{"formula": "orthorhombic SnAu3Cu2", "sg": "Cmmm", "xc": "PBEsol", "remark": "without LO-TO splitting", "highest phonon wavenumber at q = 0 (without LO–TO splitting) [cm^-1]": 160}
{"formula": "Pb2CdBr6", "sg": "P-31m", "case": "-1.5% uniaxial strain along [11-20], other dimensions held", "xc": "rev-vdW-DF2", "energy relative to the unstrained structure [meV atom⁻¹]": 1.052, "longitudinal stress in uniaxial tension (+) or compression (−) [GPa]": -0.540}
{"formula": "tetragonal KHCl2", "sg": "I4/mcm", "xc": "LDA", "softest optical mode frequency at q = 0 (negative if unstable) [cm^-1]": 52.58}
{"formula": "tetragonal ZnMgGeSiAs4", "sg": "I-4", "case": "+2.4% axial strain along [110] at fixed cross-section", "xc": "MACE-MPA-0 (machine-learned potential)", "energy relative to the unstrained structure [meV atom⁻¹]": 4.291, "longitudinal stress in uniaxial tension (+) or compression (−) [GPa]": 2.346}
{"formula": "rhombohedral AlTi3Te6", "sg": "R-3", "xc": "r2SCAN+rVV10", "remark": "doubtful: it includes the strain energy of another functional's geometry", "heat of formation [eV per atom]": -0.70}
{"formula": "SrNiPdGeSi", "sg": "Pma2", "xc": "r²SCAN", "DOS near EF (about ±0.4 eV) [states/eV per atom]": 0.498}
{"formula": "orthorhombic HgCd5STe5", "sg": "Pmm2", "xc": "PBEsol", "heat of formation [eV per atom]": -0.37}
{"formula": "hexagonal Li5Mg", "sg": "P-62m", "xc": "MACE-MPA-0 (machine-learned potential)", "average volume per atom [Å3/atom]": 20.1}